First-principles data

initially bare Cu(100), after adsorbing 15.8 O per nm², reaction 1/2 O2(g) → O(surface), 1.01 nm² cell | rev-vdW-DF2//r2SCAN+rVV10 (remark: r2SCAN+rVV10 missed its lab check; a rebuilt layer, which a real surface needn't reach; r2SCAN+rVV10's magnetism here may be an artefact) | mean reaction energy (from zero up to this coverage) -1.43 eV | mean reaction energy (from 11.8 per nm² up to this coverage) -1.07 eV
Si (silicon) in Fd-3m, (211) slab, 18.9 Å slab, relaxed in the 1×1 cell, a cut that shares one atomic plane's atoms between the two sides, for the Si atom 1.16 Å below the outermost atom | r2SCAN (remark: may depend on the slab's thickness; the slab may have begun to change phase, so it may depend on the thickness) | outward displacement from the bulk site -0.42 Å | lateral displacement from the bulk site 0.68 Å | Bader charge -0.14 e | shortest Si-Si distance 2.36 Å
beta-silicon nitride, gold on the silicon site, charge 0, spin 1/2, about C1 symmetry, nucleus: Si with 4 N at 1.69 to 1.74 Å, 1.69 Å from the atom with the most spin, the higher in isotropic coupling's size of 2 such | PBEsol on HSE06 geometries (remark: the ground state is unsure; the isotropic part lacks core polarization) | isotropic ²⁹Si hyperfine coupling a 9.41 MHz | axial ²⁹Si hyperfine coupling b (A∥ = a + 2b) -1.04 MHz
reaction Ru(CH2CHCHCH2)(PhEt)* → Ru(CH2CHCHCH)(PhEt)* + H* on Ru(0001) precovered with 1.3 PhEt per nm², 1.59 nm² cell, PhEt: ethylbenzene | harmonic transition-state theory on RPBE//rev-vdW-DF2 (remark: may be too fast, as any rise to the separated fragments isn't counted) | log10 of the reaction probability per collision from the gas (300 °C, if the layer doesn't block it) -16.2
amorphous InGaZnO4, In atom (bonded to 5 O at 2.02 to 2.29 Å), defect-free, quenched sample 2 | HSE06 on r2SCAN geometries (remark: such values missed their lab check, which had only other elements; a learned potential made the glass) | quadrupole coupling C_Q of ¹¹⁵In 185 MHz
Co_2 cluster supported on a WS2 monolayer | r2SCAN+rVV10 (remark: this method missed its lab check; reactions weren't searched for, so a lower one may exist) | energy of a form that breaks surface bonds, relative to the lowest intact form -1.09 eV
amorphous multicomponent oxide with In, Ga and Zn cations in a mole ratio of 1:2:1, O atom (neighbours Ga at 1.89 Å (which has 5 O), In at 2.10 Å (5 O), In at 2.18 Å (6 O)), defect-free, quenched sample 2, 1 eV broadening, energy scale calibrated to ZnO's measured peak | LAK with a full core hole on r2SCAN geometries (remark: such values missed their lab check; a learned potential made the glass) | onset of the O K-edge absorption (where the cross-section reaches 0.25 Mb) 531.31 eV | centroid of the O K-edge absorption (over 528 to 548 eV) 538.60 eV | peak energy of the O K-edge absorption (1st of 3 peaks) 533.5 eV | peak energy of the O K-edge absorption (2nd of 3 peaks) 535.8 eV | peak energy of the O K-edge absorption (3rd of 3 peaks) 541.8 eV
monoclinic hafnium oxide in P21/c, fluorine–fluorine complex (F_O–F_O), charge -1, spin 1/2, on the O site with 3 Hf at a mean 2.08 Å and the O site with 3 Hf at a mean 2.08 Å, about C1 symmetry, nucleus: F with 3 Hf at 2.23 to 2.33 Å, 1 F at 2.28 Å and 2 O at 2.53 to 2.54 Å, part of the defect, 2.23 Å from the atom with the most spin | HSE06 (remark: in a test radical the isotropic part was over 25% off the all-electron value) | principal ¹⁹F hyperfine value (smallest in size) -1.97 MHz | principal ¹⁹F hyperfine value (middle in size) 3.25 MHz | principal ¹⁹F hyperfine value (largest in size) 46.3 MHz | core-polarization part of the isotropic ¹⁹F hyperfine coupling -6.49 MHz